DFT results

crystal; symmetry; case; theory; remark; mean electron mass [m_e]
B6N5P; Cm; +2% equibiaxial strain in (010), other strain components zero; r2SCAN+D3(BJ)-ATM; -; 0.47
rock-salt NaBr; Fm-3m; at 3 GPa; rSCAN; -; 0.31
Zr2SrBaO6; R3m; -; PBEsol; -; 0.58
TaBiCs4Br12; P-3m1; -; PBE; doubtful; 2.79
SnZrBa2O6; P4/mmm; +1% equibiaxial strain in (001), other strain components zero; rSCAN; -; 0.32
AlIn2P2As; P3m1; biaxial ε∥ = +3%, (0001) plane; r2SCAN; -; 0.07
GeSc2Te4; I-4m2; -; PBE; doubtful: the gap is so narrow that the bands may be inverted; 0.41
h-boron nitride; P63/mmc; under 3 GPa; rev-vdW-DF2; -; 0.44
Mo3WS8; P-6m2; biaxial ε∥ = -1%, (0001) plane; PBE+D3(BJ); -; 0.54
Ge2HfZrO6; P4mm; -; PBE; -; 0.59
ScLuB2S6; R-3; -; PBEsol; -; 0.92
Al2Ga6P7As; P3m1; -; PBEsol+D3(BJ); -; 0.29